Calculated properties

## In-Ga-O in the amorphous phase (In:Ga at. ratio 1:5), H atom (neighbours Ga at 1.66 Å (which has 5 O), In at 2.29 Å (6 O); nearest O at 2.43 and 2.48 Å) at interstitial H (charge -1; as H on metal; nearest metals Ga at 1.7 Å, In at 2.3 Å, Ga at 2.5 Å, In at 2.8 Å and In at 3.1 Å)
HSE06 on r2SCAN geometries results
remark: such values missed their lab check, which had only other elements; a learned potential made the glass; usually not the lowest form at this charge
²H quadrupole coupling constant C_Q: 0.053 MHz
quadrupole asymmetry parameter η: 0.38

## wurtzite GaN(0001) film sandwiched between N-terminated ZrN(111) electrodes under short-circuit conditions, 8 cation layers thick, rock-salt ZrN strained to match the film, abrupt interfaces, single domain
RPBE on r2SCAN+rVV10 geometries results
remark: the same calculation in HSE06 missed its lab check; carriers spilled into the film in r2SCAN+rVV10, so barriers and fields reflect a pinned band edge, not the interface; in GaN, electron barriers came out too high and hole barriers too low
n-type Schottky barrier with polarisation pointing away from the interface: -0.55 eV
n-type SBH (polarization into the interface): 0.56 eV
E_F − E_V at the interface that the polarisation points away from: 2.56 eV
Schottky barrier for holes Φ_Bp (P toward the contact): 1.45 eV

## Ir(111) with one Ir atom 4.4 Å below the surface replaced by Si
RPBE on rescaled rev-vdW-DF2 geometries results
remark: the same calculation in rev-vdW-DF2 missed its lab check on pure metals
formation energy of substitutional Si on the Ir site (referenced to the elemental solids): -0.25 eV

## amorphous Al2O3 with 7.2 OH/nm², reaction O-H* + BCl3 → O-BCl2* + HCl, A = 1.11 nm² per cell
HSE06-D3(BJ)//r2SCAN+rVV10 results
remark: r2SCAN+rVV10 missed its lab check on barriers; a lower path may exist; includes a surface proton's move; one patch of a glass that a learned potential made; other bonds change too; the saddle may be that of another motion; the slab has a lower form
activation barrier from the adsorbed state: 0.68 eV

## ZnInGaO4 (R3m), vacancy on the O sublattice, charge-neutral defect on the oxygen site surrounded by 1 Ga and 3 Zn in an ordered structural model
r2SCAN + T-matrix results
remark: not checked against measurements; the real, disordered material conducts heat much less well; a lower structure may have been missed; this charge state may not be the stable one
resonance frequency for phonon scattering: 2.0 THz

## β-Si3N4(0001) with 6.0 NH2 and 6.0 NH per nm², reaction N-H* + SiH3(NMe2) → N-SiH3* + HNMe2 (first ligand exchange), 1.50 nm² cell
HSE06-D3(BJ)//r2SCAN+rVV10 results
remark: r2SCAN+rVV10 missed its lab check on barriers
activation energy from the adsorbed state: 1.10 eV
ΔE‡ relative to separated reactants: 0.67 eV
activation barrier for the reverse reaction, starting from the adsorbed products: 1.36 eV
maximum rise in energy from any state to a later one on the full reaction and desorption profile: 1.10 eV

## amorphous SiO2 sandwiched between Ru(0001) electrodes with 1.1 additional O atoms/nm², O atom (bonded to 1 Si at 1.58 Å and 1 Ru at 2.00 Å with an angle of 119°; 2.0 Å into the amorphous SiO2 from the electrode's outer plane) in a stack
LAK ΔSCF on r2SCAN geometries results
remark: atoms' shifts narrowly missed their lab check; one small model of the interface; the shift's zero is unsure by a few tenths of an eV
O 1s CLS vs. mean BE in a-SiO2 at 3–5.5 Å from the metal: -2.25 eV

## clean Si-Co-Si trilayer-terminated CoSi2(111), C atom (bonded to 2 H, C and Al; one of 2 alike) of intact adsorbed AlEt3, at a coverage of 0.91/nm²
RPBE ΔSCF on r2SCAN+rVV10 geometries results
remark: its lab check passed, but had no case like this; at best metastable, as a reacted form is lower
C 1s XPS peak position on a Fermi-referenced binding-energy scale calibrated with one measured line: 282.92 eV

## interstitial O at the coincidence interface of Si-terminated CoSi2(111) with N-terminated WC-type TaN(0001), one solute atom per 0.86 nm², matched at 7:12 surface cells, rotated by 10.9°, TaN strained by -2.2% and -2.2%
DFT-r2SCAN results
remark: this method missed its lab check; an idealized interface, with no sites tried inside the TaN; a lower structure may exist; the clean interface may be only metastable; the fracture surfaces are metastable; a lower, rearranged form isn't counted; the conductor would break within itself first
effect of solute on work of separation, per solute atom, Rice-Wang (positive = cohesion-enhancing, negative = embrittling), CoSi2-side fracture surface carrying the solute: -0.21 eV
ΔW_sep (solute on the CoSi2 fracture surface): -0.04 J/m²

## the aqueous cleavage of the Si-Si bond of SiHF-Si on an edge of a ten-atom cage cut from silicon and capped with H, as on a (100) face (a cluster model of silicon) by HF, 3 further explicit waters, etchant at 1 mol/L, associative path
ωB97M-V/SMD//B3LYP-D4 results
remark: this method missed its lab check; the change with temperature is unreliable; B3LYP-D4 and ωB97M-V disagree, so the saddle may be misplaced
activation free energy at 80 °C (largest rise from the reactants or any earlier minimum): 81.4 kJ/mol
log10 of the reaction rate per bond in 1/s from the Eyring equation at 80 °C with 1 M etchant: 0.8

## CH2CHC* dissociation to CHCHC* + H* on the Al3Sc(111) surface exposing both Al and Sc
RPBE//rev-vdW-DF2 results
remark: not checked against measurements
Δ_rE for separately adsorbed species: -0.08 eV

## an isolated pair of neutral Si and Br atoms, lowest electronic state found, head-on collision, by centre-of-mass energy
scalar-relativistic ωB97M-V results
remark: not checked against measurements
internuclear separation at closest approach for E = 1000 eV: 0.501 Å
internuclear separation at closest approach for E = 3000 eV: 0.3283 Å

## wurtzite-type GaN with charge-balanced vacancy concentrations of 2.08% on the cation sublattice and 2.08% on the N sublattice, unstrained Ga47N47 supercell
r2SCAN+rVV10 results
average effective coordination number of Ga: 3.9
mean bond length around Ga: 1.938 Å
average effective coordination number of N: 3.9
mean bond length around N: 1.939 Å

## amorphous SiO2 with 4.1 OH/nm², reaction O-H* + PH3 → O-PH2* + H2, 1.45 nm² supercell, gas pressure 10 Pa
transition-state theory on r2SCAN+rVV10 results
remark: this method missed its lab check on sticking probabilities; one patch of a glass that a learned potential made; the slab has a lower form
Arrhenius activation energy for reaction from the adsorbed state (250 °C): 2.84 eV
log10 A (s⁻¹), reaction from the adsorbed state, 250 °C: 11.0
base-10 logarithm of the unimolecular rate constant from the adsorbed state in s⁻¹ at 250 °C: -16.3
log k_b (base 10, backward reaction, s⁻¹) at 250 °C: -12.5
base-10 logarithm of the reactive sticking coefficient, 250 °C: -27.6

## NHN* → NH* + N* on Rh(211)
r2SCAN+rVV10//rev-vdW-DF2 results
remark: the same calculation in rev-vdW-DF2 missed its lab check; the slab's lower magnetic state isn't used
reaction barrier measured from the adsorbed reactant: 0.52 eV

## reaction Ru(tmm)(CO)2* → Ru(CO)2* + tmm* on Al-terminated RuAl(100), tmm: trimethylenemethane
rev-vdW-DF2 results
breaking Ru-C bond distance at the TS: 2.85 Å
absolute value of the transition-state imaginary frequency, frozen slab: 44 cm-1
q_Bader(ads) at the TS: -3.15 e
ZPVE correction to the forward barrier height: -0.03 eV

## gas-phase reaction CH3C(CH2)NCCH2 → CH3CCH2 + CH2CN
a collision-limit estimate on PBE0-D3(BJ) with Lindemann falloff results
remark: not checked against measurements
decadic logarithm of the maximum rate coefficient in s⁻¹ at 300 °C in 100 Pa of N2: -5.8

## anatase TiO2 (I41/amd), interstitial Al, in the lowest form on its migration path
DFT-r2SCAN results
remark: not checked against measurements
relaxation volume in charge state +3 with the Fermi level at the valence band maximum: 10.5 Å^3
Ω_rel for q = +3 with E_F at the conduction-band minimum: 8.8 Å^3

## cubic Sc2O3, interstitial boron atom (B_i)
r2SCAN with HSE06 band edges results
remark: a lower state may be missing
ZPL position for hole capture by a center of charge +1: 3.72 eV
structural relaxation energy after a defect of charge +1 captures a hole: 2.00 eV
⟨ħω⟩ (h⁺ capture, initial q = +1): 64 meV
classical hole capture barrier (q = +1): 0.37 eV
PL FWHM (300 K, hole capture, initial charge +1): 0.92 eV

## otherwise unpassivated Al0.5Ga0.5As(110) surface, reaction CH3* + H* → CH4(g) (recombinative desorption) at two bonded surface atoms (Ga-CH3 and As-H), A = 1.36 nm² per surface cell
r2SCAN+rVV10 results
remark: one random arrangement of the alloy
ΔZPE‡: -0.07 eV
zero-point vibrational energy (ZPVE) correction to the reaction energy for forming the separated products: 0.03 eV

## isolated system of one neutral beryllium atom and one neutral gold atom, lowest-lying electronic state obtained
scalar-relativistic r2SCAN results
ε_HOMO(R = 1 Å): -4.03 eV
ε_HOMO(R = 1.1 Å): -4.08 eV
ε_HOMO(R = 1.2 Å): -4.16 eV
ε_HOMO(R = 1.3 Å): -4.25 eV
ε_HOMO(R = 1.4 Å): -4.35 eV
ε_HOMO(R = 1.5 Å): -4.45 eV

## Ge-doped tetragonal Hf0.5Zr0.5O2 (P42/nmc) with 6.25% of the cation sites substituted, on a (111) polar-phase template at +1% epitaxial strain, in its own energetically favored orientation, one Hf15Zr15Ge2O64 quasirandom configuration
HSE06 on r2SCAN+rVV10 geometries results
remark: not checked against measurements; the tetragonal cell is distorted, and is tetragonal only on average
computed band gap (counting any defect levels): 5.97 eV

## Si(100)-(2×1), with one H on each dimer atom, reaction Si-H* + BuPO3H2 → Si-O2P(OH)Bu* + H2 (BuPO3H2 = butylphosphonic acid), 1.18 nm² cell, gas at 10 Pa
transition-state theory on rev-vdW-DF2//r2SCAN+rVV10 results
remark: this method missed its lab check on sticking probabilities
Arrhenius activation energy for reaction from the adsorbed state (250 °C): 0.68 eV
base-10 logarithm of the unimolecular rate constant from the adsorbed state in s⁻¹ at 250 °C: 5.1
log k_b (base 10, backward reaction, s⁻¹) at 250 °C: -2.3
base-10 logarithm of the reactive sticking coefficient, 250 °C: -8.1

## gaseous MoO(OH)⁺, triplet, cation of: hydroxooxomolybdenum
r2SCAN-D4//ωB97X-D3(BJ) results
remark: the singlet is spin-contaminated, so the true gap is probably about twice this
electronic energy of the singlet state with respect to the triplet state: 0.15 eV

## isolated system of one neutral rhodium atom and one neutral cadmium atom, most stable electronic state found, E = 0 for the dissociated atoms
scalar-relativistic PBE0 results
remark: not checked against measurements
interaction energy at a separation of 0.8 Å: 588.4 eV
interaction energy at a separation of 0.9 Å: 360.0 eV
interaction energy at a separation of 1 Å: 230.3 eV
interaction energy at a separation of 1.1 Å: 150.0 eV
interaction energy at a separation of 1.2 Å: 98.23 eV
interaction energy at a separation of 1.3 Å: 64.29 eV

## clean Mo(110) surface, inhibitor layer of trichloro(propyl)silane (bound by Si(nPr)Cl3 → SiC3H7* + 3 Cl*), A = 1.54 nm² per cell
RPBE//r2SCAN+rVV10 results
remark: r2SCAN+rVV10 missed its lab check on layers' densities and losses; the first product reacted further
saturation uptake per unit area, until sites run out or further molecules gain over 2.1 eV less than the first: 2.0 molecules per nm²

## Ru(EtCp)2 adsorbed on bare θ-TaN(0001), ending in Ta, molecular adsorption, coverage 1.12 nm⁻²
rev-vdW-DF2 results
remark: the same calculation in r2SCAN+rVV10 missed its lab check; partly dissociated, with a bond stretched by over 18%; the surface is metastable, as it has a lower form; at best metastable, as a reacted form is lower in r2SCAN+rVV10
adsorbate binding energy E_b (more negative = stronger binding): -3.79 eV

## amorphous multicomponent oxide with In, Ga and Zn cations in a mole ratio of 2:1:3, O atom (bonded to 1 Ga and 3 Zn at 1.83 to 2.19 Å), sample 1, generated by quenching, no defect introduced
HSE06 on r2SCAN geometries results
remark: such values missed their lab check; a learned potential made the glass
nuclear quadrupole coupling constant C_Q of ¹⁷O: -4.63 MHz

## single Ru adatom on the Cu(111) surface alloy with 25 at.% Zn in the outermost layer
transition-state theory on PBEsol with r2SCAN+rVV10's prefactor results
remark: not checked against measurements; the added element's arrangement is assumed
k_hop per path along the easiest direction (T = 25 °C): 1.2e+09 s⁻¹
k_hop per path along the easiest direction (T = 100 °C): 5.4e+09 s⁻¹
k_hop per path along the easiest direction (T = 250 °C): 2.9e+10 s⁻¹
k_hop per path along the easiest direction (T = 400 °C): 7.3e+10 s⁻¹

## amorphous SiBCN containing 8 atomic percent hydrogen (modeled as Si28B24N54C8H10), reaction B-C + H2 → B-H + H-C of one molecule with one B-C bond, at one 1.55 Å bond picked as typical, with the attacked B bonded to 2 N and 1 C, and the leaving C to 2 B and 2 Si at angles of 99°, 111° and 118° to the bond, in the product
r2SCAN+rVV10 results
remark: the glass is a bond-switching model
Bader effective charge of the B being attacked: 2.13 e
atoms-in-molecules (AIM) net charge of the leaving carbon: -2.11 e
Bader effective charge of the attacking H atom from the molecule: -0.62 e
partial charge (Bader) on the transferred H: 0.00 e

## Cu2O(100) with 5.6 bridging OH/nm² (model of native copper oxide), reaction O-H* + Hf(OtBu)4 → O-Hf(OtBu)3* + tBuOH (Hf(OtBu)4 = tetrakis(tert-butoxo)hafnium), A = 1.43 nm² per cell
r2SCAN+rVV10 results
remark: this method missed its lab check on barriers; crowded by its periodic images; includes a rearrangement of the surface
activation barrier from the adsorbed state: 0.37 eV

## In-Zn-O in the amorphous phase (In:Zn at. ratio 1:1), O atom (bonded to 2 In and 1 Zn; to 2 In and 2 Zn without the defect; 3.03 Å from the defect) at an O vacancy holding one H (charge +1; as H on metal; the missing O was bonded to 1 In and 3 Zn; nearest metals Zn at 1.9 Å, Zn at 2.0 Å, Zn at 2.2 Å, In at 2.4 Å and Zn at 3.0 Å)
LAK on r2SCAN geometries results
remark: such values missed their lab check; a learned potential made the glass
nuclear quadrupole coupling constant C_Q of ¹⁷O: 3.48 MHz